Simulation summary

monoclinic K5NaH6 (potassium sodium hydride) (C2/m) was studied in r²SCAN, where its Na–H nearest-neighbor distance equals 2.58 angstrom and its K–H nearest-neighbor distance equals 2.74 angstrom.

Within r²SCAN, monoclinic La-Mg-Sn compound La3Mg7Sn4 (C2/m) is found to have a R(450 nm) of 54 %, a R(550 nm) of 53 %, a R(633 nm) of 54 % and a R(650 nm) of 54 %.

tetragonal Ag2HgSnTe4 (silver mercury tin telluride) (I-42m) was studied in r2SCAN+rVV10, where its volume-normalized absorption cross section of a small nanosphere in water (400–700 nm) equals 9.3 μm²/μm³ and its volume-normalized absorption cross section of a small nanosphere in water (700–1350 nm) equals 4.6 μm²/μm³.

Within r2SCAN+rVV10, (NH4)2(N2H6)(SO4)2 (P-1) is found to have a principal EFG component Vzz at the S site of 0.40 ×10²¹ V/m², a (Vxx − Vyy)/Vzz at the S site of 0.31, an absolute value of eQV_zz/h at the sulfur nucleus of 0.669 MHz and a highest-frequency S NQR line of 0.340 MHz.

Within r²SCAN, Ba2Mg3Zn4 (Cmce) is found to have a Ba 5p orbital occupancy per atom of 6.0, an occupied Ba 5p band centre relative to EF of -13.92 eV, a Zn 3d orbital occupancy per atom of 10 and an occupied Zn 3d band centre relative to EF of -7.31 eV.

The Mössbauer hyperfine parameters of 193Ir in monoclinic Sr-Ir-Pd compound Sr8IrPd2 (C2/m) was studied in r2SCAN+rVV10, where its isomer shift at Ir nuclei with respect to a metallic Ir absorber equals 3.12 mm/s.

Within r²SCAN, orthorhombic Mg-Ti-Ir compound Mg2TiIr2 (Cmmm) is found to have a real dielectric function ε1(633 nm) of 8.6 and an imaginary relative permittivity (2nk) at 633 nm of 28.

Within r2SCAN+rVV10, orthorhombic Ba2 Ge1 Se1 (Cmcm) is found to have a Ba 5p orbital occupancy per atom of 6.0, an occupied Ba 5p band centre relative to EF of -14.27 eV, a Ge 4s orbital occupancy per atom of 1.6, an occupied Ge 4s band centre relative to EF of -7.95 eV, a Ge 4p orbital occupancy per atom of 3.5 and an occupied Ge 4p band centre relative to EF of -1.88 eV.

Within r²SCAN, NbRuPtGa (I-4m2) is found to have a mean atomic volume of 15.1 Å3/atom.

Within r²SCAN, cubic Sc-Rh-Sn compound ScRh2Sn (Fm-3m) is found to have a logarithmic volume derivative of the magnetic moment of 2.97 and a bulk modulus B of 169 GPa.

Within r2SCAN+U, monoclinic FeInCr2O8 (iron indium chromium oxide) (C2/m) is found to have a calculated Eg^dir of 0.16 eV.

Within r²SCAN, orthorhombic Fe-Ni-Ir compound FeNi4Ir (Cmmm) is found to have a volume-normalized absorption cross section of a small nanosphere in water (400–700 nm) of 11 μm²/μm³ and a volume-normalized absorption cross section of a small nanosphere in water (700–1350 nm) of 3.1 μm²/μm³.